We ran perturbation theory for the Raman spectrum (r²SCAN, on vdW-DF3-opt2's modes) on zirconia (Pbcn) (window: 700 1400) and found that its Raman scattering efficiency of the strongest peak in the 700–1400 cm⁻¹ range is 0.4 10⁻⁹ per cm and steradian, its total Raman efficiency S_tot in the 700–1400 cm⁻¹ window without LO lines is 0.4 10⁻⁹ per cm and steradian and its integrated intensity of the strongest Raman peak between 700 and 1400 cm⁻¹ relative to the total above 50 cm⁻¹ (LO modes excluded) is 0.0 %.